First-principles data

At the GGA-PBEsol level, NiAl3 (space group R-3m, #166) shows a density of states within about 0.2 eV of the Fermi level of 0.318 states/eV per atom and a mean Fermi velocity of 6.616 10⁵ m/s.

According to GGA-PBEsol, WCr3N4 (space group P-6m2, #187) (remark: doubtful) has a density of states within about 0.2 eV of the Fermi level of 0.685 states/eV per atom.

At the GGA-PBE level, Hf3V2N5 (space group R-3m, #166) (uniaxial [0001] strain of +1%) (remark: doubtful) shows a density of states within about 0.2 eV of the Fermi level of 0.545 states/eV per atom, a spin polarisation near the Fermi level of 24.24 % and a largest spin moment on one atom of 0.618 μB.

According to GGA-PBEsol, WMoCSi (space group P3m1) (+2% biaxial strain in the (0001) plane) has a density of states within about 0.2 eV of the Fermi level of 0.344 states/eV per atom, a mean Fermi velocity of 4.299 10⁵ m/s, an energy relative to the unstrained cell of 14.22 meV/atom and a mean in-plane stress, positive in tension of 9.046 GPa.

At the DFT-LDA level, MnVBi2Br2 (space group Pm) (remark: not the ground state) shows a density of states within about 0.2 eV of the Fermi level of 0.753 states/eV per atom, a spin polarisation near the Fermi level of 5.44 % and a largest spin moment on one atom of 3.595 μB.

According to rSCAN, CaZn2 (space group P6/mmm, #191) has a density of states within about 0.2 eV of the Fermi level of 0.627 states/eV per atom and a mean Fermi velocity of 6.331 10⁵ m/s.

At the PW91 level, CoSi2 (space group I4/mmm, #139) shows a density of states within about 0.2 eV of the Fermi level of 0.388 states/eV per atom, a mean Fermi velocity of 5.538 10⁵ m/s, a shear modulus (Hill average) of 71.83 GPa, a Young's modulus (Hill average) of 188.3 GPa and an energy relative to the fluorite structure of 347.7 meV/atom. Measurements on CoSi2 (Fm-3m) find a Young's modulus of 160 GPa.

At the GGA-PBEsol level, MnBO3 (space group R-3c) shows a density of states within about 0.2 eV of the Fermi level of 0.254 states/eV per atom, a spin polarisation near the Fermi level of 99.99 % and a largest spin moment on one atom of 3.730 μB.

According to r²SCAN, HfZr2Nb2N5 (space group R3m, #160) (under biaxial strain of -1.6% in the (0001) plane) has a density of states within about 0.2 eV of the Fermi level of 0.322 states/eV per atom and a mean in-plane stress, positive in tension of -7.534 GPa.

At the GGA-PBEsol level, HfScW2Mo2 (space group Imm2) shows a density of states within about 0.2 eV of the Fermi level of 0.688 states/eV per atom.

At the GGA-PBE level, NbZr2O6 (space group P-3m1, #164) shows a density of states within about 0.2 eV of the Fermi level of 0.667 states/eV per atom.

According to r2SCAN+rVV10, Cd4SSeTe2 (space group Pm, #6) has a density of states within about 0.2 eV of the Fermi level of 0.163 states/eV per atom.

According to GGA-PBEsol, CrB4 (space group Immm, #71) (+3% biaxial strain parallel to (010), zero out-of-plane strain) has a density of states within about 0.2 eV of the Fermi level of 0.121 states/eV per atom, an energy relative to the unstrained cell of 31.17 meV/atom and a mean in-plane stress, positive in tension of 22.06 GPa.

At the GGA-PBEsol level, TiMo3CN3 (space group P3m1, #156) (under biaxial strain of +1.6% in the (0001) plane) shows a density of states within about 0.2 eV of the Fermi level of 0.330 states/eV per atom, an energy relative to the unstrained cell of 11.02 meV/atom and a mean in-plane stress, positive in tension of 11.01 GPa.

At the GGA-PBEsol level, RuCo2Si6 (space group P-3m1, #164) shows a density of states within about 0.2 eV of the Fermi level of 0.354 states/eV per atom.

According to r²SCAN, a two-dimensional crystal of VWMoS6 (keeping the NbWMoS6 lattice) has a density of states within about 0.2 eV of the Fermi level of 0.321 states/eV per atom.